We ran LDA on MoTeS4 (P2/m) (+3% biaxial strain in the (100) plane, other dimensions held) and found that its density of states within about 0.2 eV of the Fermi level is 0.661 states/eV per atom, its spin polarisation near the Fermi level is 4.47 % and its largest spin moment on one atom is 1.212 μB.
We ran WC on HfV2SiC4 (P3m1) and found that its density of states within about 0.2 eV of the Fermi level is 0.461 states/eV per atom.
We ran r2SCAN on Y3Ru2Ni (P4/mmm) and found that its density of states within about 0.2 eV of the Fermi level is 0.371 states/eV per atom, its Drude plasma energy (mean over directions) is 4.474 eV, its Drude plasma energy (in the basal plane) is 4.019 eV, its Drude plasma energy (along c) is 5.267 eV, its resistivity times mean free path, ρλ (mean over directions) is 16.44 10⁻¹⁶ Ω m² and its resistivity times mean free path, ρλ (in the basal plane) is 19.58 10⁻¹⁶ Ω m².
We ran r²SCAN+SOC on Sc2Zr2CoNiZn2 (I4mm) (at 4 GPa) (remark: doubtful: the average over energy may be far from the value at the Fermi level itself, and can even change the other way) and found that its density of states within about 0.2 eV of the Fermi level is 0.755 states/eV per atom.